With r2SCAN, we obtain for Sc₃Se₄ (space group Cmmm, #65) a maximum phonon energy of 37 meV.

Calculations on SrSiF (space group R-3m) (at 600 K) with r2SCAN yield a lattice thermal conductivity κL of 3.9 W/mK, a lattice contribution to thermal conductivity in the isotopically pure limit of 3.9 W/mK, a κ_lat (grain size 100 nm) of 2.8 W/mK, a lattice thermal diffusivity (D_lat) of 2.0 mm²/s, a ρc_v of 1.95 MJ/(m³ K) and a heat-capacity-weighted anharmonic linewidth (% of frequency) of 3.3.